HfSi2 (space group Cmmm, #65), (1 0 0) surface plane; r2SCAN meta-GGA; work function φ 4.33 eV [experiment: HfSi2 (Cmcm): work function 4.51 eV (298 K)]